Simulation summary

crystal; system; functional; remark; shortest bond length between an C atom of the adsorbate and an Hf atom of the surface [Å]; shortest bond length between an Pt atom of the adsorbate and an O atom of the surface [Å]; largest change in platinum-carbon bond length on adsorption [Å]; largest change in C-C bond length on adsorption [Å]
Pt(MeCp)Me3 adsorbed on bare monoclinic HfO2(001); coverage 0.95 per nm², intact; r2SCAN+rVV10; "partly dissociated, with a bond stretched by over 18%; the surface is metastable, as it has a lower form; a bond of the surface opens"; 2.38; 2.21; 1.946; -0.021